DFT results

AcGdLa2O6 (Pm), species: H2O / r2SCAN / energy given off on taking up H2O: 1.47 eV per molecule / mass that the first step takes up as H2O: 1.2 %